Calculated properties

Crystal; Symmetry; Case; Theory; Remark; Result
Cr2B; I4/mcm; r2SCAN structure; LAK; the lattice has imaginary phonons at 295 K in one or more functionals; "ballistic conductance per area (across the (001) plane) 1.10 ×10¹⁵ S/m²; ballistic conductance per area (across the (100) plane) 0.597 ×10¹⁵ S/m²; ballistic conductance per area (across the (110) plane) 0.605 ×10¹⁵ S/m²; ballistic conductance per area (across the (101) plane) 0.915 ×10¹⁵ S/m²; ballistic conductance per area (across the (111) plane) 0.824 ×10¹⁵ S/m²"
La2Rh3Si5; Ibam; r2SCAN structure, axes c < a < b; LAK; -; "ballistic conductance per area (across the (001) plane) 0.344 ×10¹⁵ S/m²; ballistic conductance per area (across the (100) plane) 0.236 ×10¹⁵ S/m²; ballistic conductance per area (across the (010) plane) 0.288 ×10¹⁵ S/m²; ballistic conductance per area (across the (110) plane) 0.269 ×10¹⁵ S/m²; ballistic conductance per area (across the (101) plane) 0.320 ×10¹⁵ S/m²; ballistic conductance per area (across the (011) plane) 0.335 ×10¹⁵ S/m²"
HfP2; Pnma; relaxed using the r2SCAN functional, b the shortest axis and c the longest; LAK; -; ballistic conductance per area (across the (111) plane) 0.127 ×10¹⁵ S/m²
V8N; P42/mnm; r2SCAN structure; HSE06; -; "ballistic conductance per area (across the (001) plane) 1.02 ×10¹⁵ S/m²; ballistic conductance per area (across the (100) plane) 0.594 ×10¹⁵ S/m²; ballistic conductance per area (across the (110) plane) 0.612 ×10¹⁵ S/m²; ballistic conductance per area (across the (101) plane) 0.985 ×10¹⁵ S/m²; ballistic conductance per area (across the (111) plane) 0.957 ×10¹⁵ S/m²"
Pd2Ga; Pnma; r2SCAN structure, axes b < a < c; HSE06; -; "ballistic conductance per area (across the (001) plane) 0.631 ×10¹⁵ S/m²; ballistic conductance per area (across the (100) plane) 0.419 ×10¹⁵ S/m²; ballistic conductance per area (across the (010) plane) 0.601 ×10¹⁵ S/m²; ballistic conductance per area (across the (110) plane) 0.551 ×10¹⁵ S/m²; ballistic conductance per area (across the (101) plane) 0.504 ×10¹⁵ S/m²; ballistic conductance per area (across the (011) plane) 0.639 ×10¹⁵ S/m²"
NiMoP2; P6_3/mmc; r²SCAN geometry; PBEsol; -; "ballistic conductance per area (across the (0001) plane) 0.380 ×10¹⁵ S/m²; ballistic conductance per area (across the (10-10) plane) 0.383 ×10¹⁵ S/m²; ballistic conductance per area (across the (11-20) plane) 0.375 ×10¹⁵ S/m²; ballistic conductance per area (across the (10-11) plane) 0.387 ×10¹⁵ S/m²"
TlAuSb; Pna2_1; r2SCAN-optimized geometry with lattice parameters c < a < b; LAK; without dispersion, so weakly bound layers or chains may lie too far apart; ballistic conductance per area (across the (111) plane) 0.0909 ×10¹⁵ S/m²
Hf3Te2; I4/mmm; r²SCAN geometry; r2SCAN; without dispersion, so weakly bound layers or chains may lie too far apart; "ballistic conductance per area (across the (001) plane) 0.0640 ×10¹⁵ S/m²; ballistic conductance per area (across the (100) plane) 0.343 ×10¹⁵ S/m²; ballistic conductance per area (across the (110) plane) 0.332 ×10¹⁵ S/m²; ballistic conductance per area (across the (101) plane) 0.337 ×10¹⁵ S/m²; ballistic conductance per area (across the (111) plane) 0.329 ×10¹⁵ S/m²"
Ag2La; Imma; relaxed using the r2SCAN functional, a the shortest axis and c the longest; r2SCAN; -; "ballistic conductance per area (across the (001) plane) 0.478 ×10¹⁵ S/m²; ballistic conductance per area (across the (100) plane) 0.538 ×10¹⁵ S/m²; ballistic conductance per area (across the (010) plane) 0.426 ×10¹⁵ S/m²; ballistic conductance per area (across the (110) plane) 0.523 ×10¹⁵ S/m²; ballistic conductance per area (across the (101) plane) 0.528 ×10¹⁵ S/m²; ballistic conductance per area (across the (011) plane) 0.471 ×10¹⁵ S/m²"
Al2Mg; I4_1/amd; -; PBEsol; not checked against measurements; "ballistic conductance per area (across the (001) plane) 0.947 ×10¹⁵ S/m²; ballistic conductance per area (across the (100) plane) 1.02 ×10¹⁵ S/m²; ballistic conductance per area (across the (110) plane) 1.06 ×10¹⁵ S/m²; ballistic conductance per area (across the (101) plane) 1.02 ×10¹⁵ S/m²; ballistic conductance per area (across the (111) plane) 1.06 ×10¹⁵ S/m²; ballistic conductance per area (mean over all planes) 1.01 ×10¹⁵ S/m²"
BeIr5Mg2B2; P4/mbm; r²SCAN geometry; r²SCAN+SOC; -; "ballistic conductance per area (across the (001) plane) 0.855 ×10¹⁵ S/m²; ballistic conductance per area (across the (100) plane) 0.335 ×10¹⁵ S/m²; ballistic conductance per area (across the (110) plane) 0.319 ×10¹⁵ S/m²; ballistic conductance per area (across the (101) plane) 0.818 ×10¹⁵ S/m²; ballistic conductance per area (across the (111) plane) 0.787 ×10¹⁵ S/m²"
Heusler AlZrPd2; Fm-3m; -; r²SCAN (VASP); "not checked against measurements; the lattice has imaginary phonons at 295 K in one or more functionals"; "ballistic conductance per area (across the (001) plane) 0.600 ×10¹⁵ S/m²; ballistic conductance per area (across the (110) plane) 0.672 ×10¹⁵ S/m²; ballistic conductance per area (across the (111) plane) 0.715 ×10¹⁵ S/m²; ballistic conductance per area (mean over all planes) 0.670 ×10¹⁵ S/m²"
Ir5Mg2B2As; P4/mbm; r²SCAN geometry; r²SCAN+SOC; -; "ballistic conductance per area (across the (001) plane) 0.567 ×10¹⁵ S/m²; ballistic conductance per area (across the (100) plane) 0.222 ×10¹⁵ S/m²; ballistic conductance per area (across the (110) plane) 0.228 ×10¹⁵ S/m²; ballistic conductance per area (across the (101) plane) 0.542 ×10¹⁵ S/m²; ballistic conductance per area (across the (111) plane) 0.521 ×10¹⁵ S/m²"
Zr5Sb3As; P6_3/mcm; r²SCAN geometry; r²SCAN+SOC; -; "ballistic conductance per area (across the (0001) plane) 0.463 ×10¹⁵ S/m²; ballistic conductance per area (across the (10-10) plane) 0.334 ×10¹⁵ S/m²; ballistic conductance per area (across the (11-20) plane) 0.336 ×10¹⁵ S/m²; ballistic conductance per area (across the (10-11) plane) 0.431 ×10¹⁵ S/m²"
NiSb2; Pnnm; r2SCAN structure, axes c < a < b; HSE06; -; ballistic conductance per area (across the (111) plane) 0.529 ×10¹⁵ S/m²
RhTaGe; Pnma; relaxed using the r2SCAN functional, b the shortest axis and c the longest; HSE06; -; "ballistic conductance per area (across the (001) plane) 0.0955 ×10¹⁵ S/m²; ballistic conductance per area (across the (100) plane) 0.0998 ×10¹⁵ S/m²; ballistic conductance per area (across the (010) plane) 0.121 ×10¹⁵ S/m²; ballistic conductance per area (across the (110) plane) 0.116 ×10¹⁵ S/m²; ballistic conductance per area (across the (101) plane) 0.0951 ×10¹⁵ S/m²; ballistic conductance per area (across the (011) plane) 0.115 ×10¹⁵ S/m²"